Simulation summary

Task: estimate the HSE06+SOC result for holes in Pt2Sc2O7 (Fd-3m).
Answer: thermopower S with 1e+18 carriers/cm³ at 300 K 752 uV/K, thermopower S with 1e+19 carriers/cm³ at 300 K 554 uV/K, thermopower S with 1e+20 carriers/cm³ at 300 K 356 uV/K and thermopower S with 1e+21 carriers/cm³ at 300 K 163 uV/K

Task: estimate the HSE06+SOC result for holes in MgZnSe2 (Pmn21).
Answer: thermopower S with 1e+18 carriers/cm³ at 300 K 531 uV/K, thermopower S with 1e+19 carriers/cm³ at 300 K 337 uV/K, thermopower S with 1e+20 carriers/cm³ at 300 K 166 uV/K and thermopower S with 1e+21 carriers/cm³ at 300 K 48 uV/K

Q: What does HSE06+SOC give for electrons in Zn2SnSiN4 (Pmn21)?
A: The thermopower S with 1e+18 carriers/cm³ at 300 K is -315 uV/K, the thermopower S with 1e+19 carriers/cm³ at 300 K is -138 uV/K and the thermopower S with 1e+20 carriers/cm³ at 300 K is -37 uV/K.

Q: What does r2SCAN+SOC give for electrons in Hf2Pd2AlBi (I-42d) (remark: The undoped crystal's own electrons and holes change the coefficient by 10 μV/K or more up to 10¹⁹ per cm³ at 600 K and up to 10²⁰ at 900 K, and the second set's often at heavier doping and lower temperature too. Those values hang on the gap, and on giving electrons and holes the same relaxation time. HSE06 gives these bands a gap of 0.56 eV)?
A: The thermopower S with 1e+18 carriers/cm³ at 300 K is -450 uV/K, the thermopower S with 1e+19 carriers/cm³ at 300 K is -261 uV/K, the thermopower S with 1e+20 carriers/cm³ at 300 K is -133 uV/K and the thermopower S with 1e+21 carriers/cm³ at 300 K is -42 uV/K.

Q: What does HSE06+SOC give for mobile electrons in magnesium hexafluoroantimonate (P-1)?
A: The thermopower S with 1e+18 carriers/cm³ at 300 K is -460 uV/K, the thermopower S with 1e+19 carriers/cm³ at 300 K is -265 uV/K, the thermopower S with 1e+20 carriers/cm³ at 300 K is -100 uV/K and the thermopower S with 1e+21 carriers/cm³ at 300 K is -23 uV/K.

Q: What does r2SCAN+SOC give for mobile electrons in potassium hexahydro-closo-hexaborate (Fm-3m)?
A: The thermopower S with 1e+18 carriers/cm³ at 300 K is -600 uV/K, the thermopower S with 1e+19 carriers/cm³ at 300 K is -403 uV/K, the thermopower S with 1e+20 carriers/cm³ at 300 K is -214 uV/K and the thermopower S with 1e+21 carriers/cm³ at 300 K is -87 uV/K.

Task: estimate the r2SCAN+SOC result for mobile electrons in Li5GaS4 (P21/m).
Answer: thermopower S with 1e+18 carriers/cm³ at 300 K -431 uV/K, thermopower S with 1e+19 carriers/cm³ at 300 K -238 uV/K, thermopower S with 1e+20 carriers/cm³ at 300 K -84 uV/K and thermopower S with 1e+21 carriers/cm³ at 300 K -41 uV/K

Task: estimate the r2SCAN+SOC result for mobile holes (h⁺) in CaTi5O11 (Pnma) (remark: The holes are so heavy that they may hop rather than move in bands, which the calculation assumes).
Answer: thermopower S with 1e+18 carriers/cm³ at 300 K 744 uV/K, thermopower S with 1e+19 carriers/cm³ at 300 K 545 uV/K, thermopower S with 1e+20 carriers/cm³ at 300 K 346 uV/K and thermopower S with 1e+21 carriers/cm³ at 300 K 143 uV/K

Q: What does HSE06+SOC give for mobile holes (h⁺) in CsLi2Cl3 (Pbcn)?
A: The thermopower S with 1e+18 carriers/cm³ at 300 K is 674 uV/K, the thermopower S with 1e+19 carriers/cm³ at 300 K is 476 uV/K, the thermopower S with 1e+20 carriers/cm³ at 300 K is 280 uV/K and the thermopower S with 1e+21 carriers/cm³ at 300 K is 109 uV/K.

Q: What does r2SCAN+SOC give for holes in CdC4N2H4Cl2 (C2/m)?
A: The thermopower S with 1e+18 carriers/cm³ at 300 K is 637 uV/K, the thermopower S with 1e+19 carriers/cm³ at 300 K is 440 uV/K, the thermopower S with 1e+20 carriers/cm³ at 300 K is 248 uV/K and the thermopower S with 1e+21 carriers/cm³ at 300 K is 106 uV/K.

Task: estimate the r2SCAN+SOC result for mobile holes (h⁺) in double perovskite Sr2CaTeO6 (remark: The holes are so heavy that they may hop rather than move in bands, which the calculation assumes).
Answer: thermopower S with 1e+18 carriers/cm³ at 300 K 805 uV/K, thermopower S with 1e+19 carriers/cm³ at 300 K 607 uV/K, thermopower S with 1e+20 carriers/cm³ at 300 K 409 uV/K and thermopower S with 1e+21 carriers/cm³ at 300 K 212 uV/K

Q: What does HSE06+SOC give for mobile holes (h⁺) in Ba3Sc2MoO9 (P-3m1)?
A: The thermopower S with 1e+18 carriers/cm³ at 300 K is 682 uV/K, the thermopower S with 1e+19 carriers/cm³ at 300 K is 485 uV/K, the thermopower S with 1e+20 carriers/cm³ at 300 K is 302 uV/K and the thermopower S with 1e+21 carriers/cm³ at 300 K is 152 uV/K.

Task: estimate the r2SCAN+SOC result for holes in YPt2B (P6222) (remark: The undoped crystal's own electrons and holes change the coefficient by 10 μV/K or more up to 10²¹ per cm³ at 300 K, up to 10²¹ at 600 K and up to 10²¹ at 900 K, and the second set's often at heavier doping and lower temperature too. Those values, of which some even have their sign reversed, hang on the overlap, and on giving electrons and holes the same relaxation time. r2SCAN can close a real gap. HSE06 gives these bands no gap).
Answer: thermopower S with 1e+18 carriers/cm³ at 300 K -9 uV/K, thermopower S with 1e+19 carriers/cm³ at 300 K -8 uV/K, thermopower S with 1e+20 carriers/cm³ at 300 K -6 uV/K and thermopower S with 1e+21 carriers/cm³ at 300 K 13 uV/K

Task: estimate the HSE06+SOC result for mobile electrons in Li2La2Si3 (Cmcm).
Answer: thermopower S with 1e+18 carriers/cm³ at 300 K -14 uV/K, thermopower S with 1e+19 carriers/cm³ at 300 K -15 uV/K, thermopower S with 1e+20 carriers/cm³ at 300 K -23 uV/K and thermopower S with 1e+21 carriers/cm³ at 300 K -28 uV/K

Task: estimate the r2SCAN+SOC result for holes in Ca2GeO4 (Fddd).
Answer: thermopower S with 1e+18 carriers/cm³ at 300 K 658 uV/K, thermopower S with 1e+19 carriers/cm³ at 300 K 460 uV/K, thermopower S with 1e+20 carriers/cm³ at 300 K 271 uV/K and thermopower S with 1e+21 carriers/cm³ at 300 K 125 uV/K

Task: estimate the r2SCAN+SOC result for mobile electrons in BaSrYNbO6 (P-1).
Answer: thermopower S with 1e+18 carriers/cm³ at 300 K -626 uV/K, thermopower S with 1e+19 carriers/cm³ at 300 K -429 uV/K, thermopower S with 1e+20 carriers/cm³ at 300 K -238 uV/K and thermopower S with 1e+21 carriers/cm³ at 300 K -87 uV/K

Task: estimate the HSE06+SOC result for mobile holes (h⁺) in BaZn2Sb2 (Pnma).
Answer: thermopower S with 1e+18 carriers/cm³ at 300 K -12 uV/K, thermopower S with 1e+19 carriers/cm³ at 300 K 121 uV/K and thermopower S with 1e+20 carriers/cm³ at 300 K 57 uV/K

Q: What does r2SCAN+SOC give for mobile holes (h⁺) in Ba2Pd(AsO4)2 (C2/m) (remark: The holes are so heavy that they may hop rather than move in bands, which the calculation assumes)?
A: The thermopower S with 1e+18 carriers/cm³ at 300 K is 760 uV/K, the thermopower S with 1e+19 carriers/cm³ at 300 K is 562 uV/K, the thermopower S with 1e+20 carriers/cm³ at 300 K is 362 uV/K and the thermopower S with 1e+21 carriers/cm³ at 300 K is 156 uV/K.

Task: estimate the hybrid DFT (HSE06) result for mobile holes (h⁺) in thulium formate (R3m).
Answer: thermopower S with 1e+18 carriers/cm³ at 300 K 783 uV/K, thermopower S with 1e+19 carriers/cm³ at 300 K 585 uV/K, thermopower S with 1e+20 carriers/cm³ at 300 K 386 uV/K and thermopower S with 1e+21 carriers/cm³ at 300 K 188 uV/K

Q: What does r2SCAN+SOC give for mobile holes (h⁺) in ScAlF6 (Fm-3m)?
A: The thermopower S with 1e+18 carriers/cm³ at 300 K is 817 uV/K, the thermopower S with 1e+19 carriers/cm³ at 300 K is 618 uV/K, the thermopower S with 1e+20 carriers/cm³ at 300 K is 420 uV/K and the thermopower S with 1e+21 carriers/cm³ at 300 K is 223 uV/K.

Task: estimate the r2SCAN+SOC result for holes in Cu2GeO3 (Imm2) (remark: The undoped crystal's own electrons and holes change the coefficient by 10 μV/K or more up to 10²⁰ per cm³ at 300 K, up to 10²¹ at 600 K and up to 10²¹ at 900 K, and the second set's often at heavier doping and lower temperature too. Those values, of which some even have their sign reversed, hang on the gap, and on giving electrons and holes the same relaxation time. r2SCAN can close a real gap. HSE06 gives these bands a gap of 1.30 eV).
Answer: thermopower S with 1e+18 carriers/cm³ at 300 K -76 uV/K, thermopower S with 1e+19 carriers/cm³ at 300 K -63 uV/K, thermopower S with 1e+20 carriers/cm³ at 300 K 100 uV/K and thermopower S with 1e+21 carriers/cm³ at 300 K 104 uV/K

Q: What does HSE06+SOC give for mobile holes (h⁺) in Cd2GeSiAs4 (I-4)?
A: The thermopower S with 1e+18 carriers/cm³ at 300 K is 355 uV/K, the thermopower S with 1e+19 carriers/cm³ at 300 K is 190 uV/K, the thermopower S with 1e+20 carriers/cm³ at 300 K is 96 uV/K and the thermopower S with 1e+21 carriers/cm³ at 300 K is 41 uV/K.

Q: What does r2SCAN+SOC give for mobile holes (h⁺) in uranyl fluoride (R-3m)?
A: The thermopower S with 1e+18 carriers/cm³ at 300 K is 661 uV/K, the thermopower S with 1e+19 carriers/cm³ at 300 K is 463 uV/K, the thermopower S with 1e+20 carriers/cm³ at 300 K is 269 uV/K and the thermopower S with 1e+21 carriers/cm³ at 300 K is 104 uV/K.

Q: What does HSE06+SOC give for mobile holes (h⁺) in Cu3TaTe2Se2 (Cmm2)?
A: The thermopower S with 1e+18 carriers/cm³ at 300 K is 391 uV/K, the thermopower S with 1e+19 carriers/cm³ at 300 K is 201 uV/K, the thermopower S with 1e+20 carriers/cm³ at 300 K is 65 uV/K and the thermopower S with 1e+21 carriers/cm³ at 300 K is 40 uV/K.

Q: What does HSE06+SOC give for mobile holes (h⁺) in CsCdAuS2 (Cmme)?
A: The thermopower S with 1e+18 carriers/cm³ at 300 K is 494 uV/K, the thermopower S with 1e+19 carriers/cm³ at 300 K is 301 uV/K, the thermopower S with 1e+20 carriers/cm³ at 300 K is 149 uV/K and the thermopower S with 1e+21 carriers/cm³ at 300 K is 66 uV/K.

Task: estimate the HSE06+SOC result for mobile electrons in Ba3TiS5 (I4/mcm).
Answer: thermopower S with 1e+18 carriers/cm³ at 300 K -580 uV/K, thermopower S with 1e+19 carriers/cm³ at 300 K -383 uV/K, thermopower S with 1e+20 carriers/cm³ at 300 K -204 uV/K and thermopower S with 1e+21 carriers/cm³ at 300 K -71 uV/K

Task: estimate the r2SCAN+SOC result for mobile holes (h⁺) in SrAs2O6 (P63/mcm) (remark: The holes are so heavy that they may hop rather than move in bands, which the calculation assumes).
Answer: thermopower S with 1e+18 carriers/cm³ at 300 K 807 uV/K, thermopower S with 1e+19 carriers/cm³ at 300 K 609 uV/K, thermopower S with 1e+20 carriers/cm³ at 300 K 411 uV/K and thermopower S with 1e+21 carriers/cm³ at 300 K 218 uV/K

Q: What does r2SCAN+SOC give for mobile electrons in YCu2ScO4 (P-3m1)?
A: The thermopower S with 1e+18 carriers/cm³ at 300 K is -602 uV/K, the thermopower S with 1e+19 carriers/cm³ at 300 K is -404 uV/K, the thermopower S with 1e+20 carriers/cm³ at 300 K is -214 uV/K and the thermopower S with 1e+21 carriers/cm³ at 300 K is -69 uV/K.

Q: What does HSE06+SOC give for mobile holes (h⁺) in La2TiO5 (Pnma)?
A: The thermopower S with 1e+18 carriers/cm³ at 300 K is 712 uV/K, the thermopower S with 1e+19 carriers/cm³ at 300 K is 513 uV/K, the thermopower S with 1e+20 carriers/cm³ at 300 K is 315 uV/K and the thermopower S with 1e+21 carriers/cm³ at 300 K is 118 uV/K.

Q: What does r2SCAN+SOC give for mobile holes (h⁺) in SrLa2F8 (Cm)?
A: The thermopower S with 1e+18 carriers/cm³ at 300 K is 698 uV/K, the thermopower S with 1e+19 carriers/cm³ at 300 K is 499 uV/K, the thermopower S with 1e+20 carriers/cm³ at 300 K is 302 uV/K and the thermopower S with 1e+21 carriers/cm³ at 300 K is 122 uV/K.

Task: estimate the r2SCAN+SOC result for mobile electrons in rock-salt cesium fluoride.
Answer: thermopower S with 1e+18 carriers/cm³ at 300 K -438 uV/K, thermopower S with 1e+19 carriers/cm³ at 300 K -259 uV/K, thermopower S with 1e+20 carriers/cm³ at 300 K -141 uV/K and thermopower S with 1e+21 carriers/cm³ at 300 K -44 uV/K

Q: What does HSE06+SOC give for mobile electrons in double perovskite Na2LiAlH6?
A: The thermopower S with 1e+18 carriers/cm³ at 300 K is -556 uV/K, the thermopower S with 1e+19 carriers/cm³ at 300 K is -360 uV/K, the thermopower S with 1e+20 carriers/cm³ at 300 K is -180 uV/K and the thermopower S with 1e+21 carriers/cm³ at 300 K is -65 uV/K.